Compound, Space group, Functional, Calculated energy gap [eV]
IrN2, P21/c, MN15-L, 0.46